{"formula": "V2Pd2C", "sg": "R-3m", "xc": "PBEsol", "DOS within ~0.4 eV of E_F [states/eV per atom]": 0.874}
{"formula": "YHg3", "sg": "P63/mmc", "case": "Ag on the Hg site, 1-in-18 replacement", "xc": "TM", "DOS within ~0.4 eV of E_F [states/eV per atom]": 0.535}
{"formula": "Sc5AsSe4", "sg": "Immm", "xc": "r2SCAN+SOC", "DOS within ~0.4 eV of E_F [states/eV per atom]": 0.552}
{"formula": "Co16Ni2P9", "sg": "P1", "case": "large pair separation", "xc": "r2SCAN", "remark": "doubtful", "DOS within ~0.4 eV of E_F [states/eV per atom]": 0.540, "spin polarization near E_F [%]": -45.80, "total spin moment per cell [μB]": 8.384, "maximum site-projected spin moment [μB]": 1.389, "energy change ΔE on forming the pair from isolated defects [eV]": 0.009}
{"formula": "ordered Hf0.5Zr0.5Sb0.5As0.5", "sg": "P-3m1", "case": "neutral missing As atom (next to 6 Hf), supercell size: 32 atoms", "xc": "SOGGA11", "DOS within ~0.4 eV of E_F [states/eV per atom]": 0.487}
{"formula": "In4Sb3Se", "sg": "I-42m", "case": "Ge substituting for Sb (site 2 of 2), 1 in 12", "xc": "r2SCAN", "DOS within ~0.4 eV of E_F [states/eV per atom]": 0.256}
{"formula": "ScPdNi4", "sg": "F-43m", "case": "Zr on the Sc site, 1-in-4 replacement", "xc": "LDA", "DOS within ~0.4 eV of E_F [states/eV per atom]": 1.245}
{"formula": "Sr2Rh3PdGe4", "sg": "P-4m2", "case": "neutral Rh vacancy (5-fold site), 30-atom cell", "xc": "optB86b-vdW", "DOS within ~0.4 eV of E_F [states/eV per atom]": 0.604}
{"formula": "MoAl5", "sg": "P6322", "case": "Sb substituting for Al (site 1 of 3), 1 in 30", "xc": "LDA", "DOS within ~0.4 eV of E_F [states/eV per atom]": 0.234}
{"formula": "IrNi7", "sg": "Fm-3m", "case": "Ag substituting for Ni (next to 2 Ir and 10 Ni), 1 in 28", "xc": "r2SCAN", "DOS within ~0.4 eV of E_F [states/eV per atom]": 1.177, "spin polarization near E_F [%]": -58.10, "total spin moment per cell [μB]": 21.72, "maximum site-projected spin moment [μB]": 0.885}
{"formula": "NbTi5C6", "sg": "C2/m", "xc": "PBEsol", "DOS within ~0.4 eV of E_F [states/eV per atom]": 0.222, "Voigt–Reuss–Hill shear modulus [GPa]": 203.6, "Young's modulus (Voigt–Reuss–Hill average) [GPa]": 490.7, "Poisson's ratio (Voigt–Reuss–Hill average)": 0.205, "polycrystalline longitudinal elastic wave velocity v_l [km s⁻¹]": 9.949, "isotropic aggregate V_S [km s⁻¹]": 6.061}
{"formula": "ZrZnGa2", "sg": "P4/mmm", "case": "neutral missing Zr atom, supercell size: 32 atoms", "xc": "LDA (VWN)", "DOS within ~0.4 eV of E_F [states/eV per atom]": 0.322}
{"formula": "Sr2Rh3CuGa4", "sg": "P-4m2", "case": "neutral interstitial H atom, supercell size: 30 atoms", "xc": "vdW-DF-cx", "DOS within ~0.4 eV of E_F [states/eV per atom]": 0.507}
{"formula": "HfRuGa5", "sg": "P4/mmm", "case": "neutral interstitial C atom, supercell size: 28 atoms", "xc": "LDA", "DOS within ~0.4 eV of E_F [states/eV per atom]": 0.360}
{"formula": "Sc2CS", "sg": "P63/mmc", "case": "Sb substituting for S, 1 in 8", "xc": "LDA", "DOS within ~0.4 eV of E_F [states/eV per atom]": 0.157}
{"formula": "Sr2Au4InSi3", "sg": "P-4m2", "case": "Pt on the Au site (site 1 of 3), x_Pt = 12.5%", "xc": "r2SCAN", "DOS within ~0.4 eV of E_F [states/eV per atom]": 0.371}
{"formula": "Mg2Al3B10", "sg": "P6/mmm", "case": "P on the B site (site 2 of 3), x_P = 2.5%", "xc": "r2SCAN", "DOS within ~0.4 eV of E_F [states/eV per atom]": 0.093}
{"formula": "L12 TaRh3", "sg": "Pm-3m", "case": "Zr substituting for Ta, 1 in 8", "xc": "LDA (VWN)", "DOS within ~0.4 eV of E_F [states/eV per atom]": 0.664}
{"formula": "LaYBC2", "sg": "I4mm", "case": "neutral B-on-C antisite (site 2 of 2), supercell size: 25 atoms", "xc": "HSE06", "DOS within ~0.4 eV of E_F [states/eV per atom]": 0.232}
{"formula": "RhSn4", "sg": "I41/acd", "xc": "r2SCAN+D3(BJ)-ATM", "remark": "doubtful", "DOS within ~0.4 eV of E_F [states/eV per atom]": 0.346}
{"formula": "Rh3Sn", "sg": "Pm-3m", "case": "In on the Sn site, 1-in-8 replacement", "xc": "PBEsol", "DOS within ~0.4 eV of E_F [states/eV per atom]": 1.087}
{"formula": "TiSn3S7Te", "sg": "P3m1", "xc": "HSE06+D3(BJ)", "DOS within ~0.4 eV of E_F [states/eV per atom]": 0.199}
{"formula": "Ca4Zr3TaN8", "sg": "R-3m", "case": "P on the N site (next to 3 Ca and 3 Zr), 1-in-16 replacement", "xc": "r2SCAN+D3(BJ)", "DOS within ~0.4 eV of E_F [states/eV per atom]": 0.137}
{"formula": "ZrPtZn", "sg": "P-62m", "xc": "SG4", "DOS within ~0.4 eV of E_F [states/eV per atom]": 0.642}